adsorbed CHCF2 on Rh(100)
functional: rev-vdW-DF2
remark: this method missed its lab check
E_form (ref. CH4(g), HF(g), H2(g)): 2.82 eV

F-precovered (12.1 atoms/nm²) Si termination of tetragonal WSi2(112) with one H adatom added, in-plane cell area 1.24 nm²
functional: rev-vdW-DF2
remark: this method missed its lab check on clean surfaces; the surface itself rearranges; the layer has a lower arrangement that the search missed; the search may have missed a lower arrangement of the layer; may include a further rebuilding of the surface
formation energy relative to H2(g): -0.39 eV
ΔE_ads relative to the clean surface (positive = weaker adsorption): 0.18 eV

CH3C(O)O adsorbed on Ir(100)
functional: r2SCAN+rVV10//rev-vdW-DF2
remark: the same calculation in rev-vdW-DF2 missed its lab check
E_form (ref. CH4(g), H2O(g), H2(g)): 1.32 eV

V_Si near the interface of SiO2 on the 4H polytype of SiC, (1-100) face, 1.0 Å into the 4H-SiC from interface 1, at a site bonded to 3 C + 1 O, Fermi level at the VBM of 4H-SiC, against Si
functional: DFT-HSE06
remark: one site in one model; the defect moves or rebonds away from this site; includes a wider rearrangement of the stack; not converged with the cell's size; not checked against measurements
defect formation energy E_f for q = +3: 3.22 eV

Cu(cyclo[CH2CH2CHCHCH2CHCHCH])(hfac) adsorbed on Al/Cu-terminated η2-CuAl(001) (axes b < c < a), hfac: hexafluoroacetylacetonate
functional: RPBE//rev-vdW-DF2
remark: the same calculation in rev-vdW-DF2 missed its lab check; close to its periodic image, so may depend on the cell's size
ΔEf (vs. Cu(s), CH4(g), H2O(g), HF(g), H2(g)): 20.03 eV

CH2C(CH)N adsorbed on Co/Si-terminated CoSi2(110)
functional: RPBE//rev-vdW-DF2
remark: the same calculation in rev-vdW-DF2 missed its lab check
E_form (ref. CH4(g), NH3(g), H2(g)): 4.02 eV

atomic N on NH-precovered Ru(10-15) (8.9 NH/nm²), in-plane cell area 1.35 nm²
functional: r2SCAN+rVV10//rev-vdW-DF2
remark: the same calculation in rev-vdW-DF2 missed its lab check on clean surfaces; the layer rearranges into a higher form than its reference, and a lower one may exist
reaction energy of formation from gaseous NH3 and gaseous H2: 0.75 eV
ΔE_ads relative to the clean surface (positive = weaker adsorption): 1.04 eV

Al(Me-amd) adsorbed on Al-terminated Ni2Al3(10-11), Me-amd: N,N'-dimethylacetamidinate
functional: r2SCAN+rVV10//rev-vdW-DF2
remark: the same calculation in rev-vdW-DF2 missed its lab check
ΔE_form (ref. Al(s), CH4(g), NH3(g), H2(g)): 2.78 eV

a Ge vacancy near the interface of SiO2 on relaxed Si0.25Ge0.75(001), 4.7 Å into the Si0.25Ge0.75 from interface 2, at a site bonded to 3 Ge + 1 Si, Fermi level at the VBM of Si0.25Ge0.75, against Ge
functional: HISS
remark: one site in one model; includes a wider rearrangement of the stack; not converged with the cell's size; a broken-symmetry spin state; not checked against measurements
defect formation energy E_f for q = -2: 4.97 eV

an O vacancy near the interface of amorphous La2O3 on amorphous SiO2, 1.6 Å into the amorphous SiO2 from interface 1, at a site bonded to 2 Si, Fermi level at the VBM of amorphous La2O3, against O2 molecules
functional: HISS
remark: one site in one model; a nearby site is lower; a lower state of another sort isn't counted; not checked against measurements
defect formation energy E_f for q = +1: 4.78 eV

Ru(CH3C(CH)C(CH2)CH3) fragment adsorbed on the (110) surface of RuAl terminated by both aluminum and ruthenium
functional: optB88-vdW//rev-vdW-DF2
remark: the same calculation in rev-vdW-DF2 missed its lab check; some starts fell apart, so it may be short-lived
formation energy referenced to solid Ru and gas-phase CH4 and H2: 5.39 eV

Ni(cyclo[C(CHCH3)CHCHCHCH])(EtCp) adsorbed on Ni/Si-terminated NiSi(111) precovered with 1.3 (EtCp) per nm², in-plane cell area 1.54 nm²
functional: rev-vdW-DF2
remark: this method missed its lab check on clean surfaces
formation energy referenced to solid Ni and gas-phase CH4 and H2: 12.68 eV

Ni(tmeda) adsorbed on Al-terminated NiAl(100), tmeda: tetramethylethylenediamine
functional: rev-vdW-DF2
remark: this method missed its lab check
ΔE_form (ref. Ni(s), CH4(g), NH3(g), H2(g)): 3.55 eV